DFT results

The (11-20) surface of Co2NiCu3 in P3m1 (7.4 Å film) was studied in PBEsol, where its surface energy equals 2.35 J/m².
Within r2SCAN+SOC, FrRb2TaTe4 in I-42m (remark: doubtful: it includes the strain energy of another functional's geometry) is found to have an E_form of -0.96 eV per atom.
Within r2SCAN, the point defect Rh_Ir in Y₂IrSi₂ in C2/m (substituted fraction x = 1/6) is found to have a cell length a of 10.61 Å, a lattice constant b of 4.207 Å, a lattice parameter c of 10.05 Å, a doped-site bond distance d_avg, averaged over the 4 nearest neighbours of 2.471 Å and an atomic volume change ΔΩ/Ω_0 of 0.056 %.
Within PBEsol, PbSbO₂Cl in Cmcm is found to have a B_0 of 58 GPa.
Within HSE06, the (10-10) surface plane of Ni₅Al in P-62m (11.2 Å thick layer) is found to have a calculated energy gap of 0.00 eV.
Within WC, the point defect Cd_In (site 1 of 5) in In₅Al₂NP₆ in Cm (Cd doping level: 20%) is found to have a calculated maximum bandgap in the neighbourhood of the Fermi energy of 0.601 eV and a calculated highest occupied to lowest unoccupied eigenvalue gap of 0.000 eV.
Within PBEsol, Mo substituting for W in NbWCr2 in P4/mmm (1 in 8) is found to have a near-Fermi-level density of states (DOS, window half-width ≈ 0.4 eV) of 0.637 states/eV per atom.
The point defect V_Sb (q = 0) (site 1 of 2) in GaAl₅As₄Sb₂ in P3m1 (48-atom simulation cell, with respect to the elemental phases) was studied in r2SCAN (remark: doubtful), where its formation energy E_f equals 3.25 eV.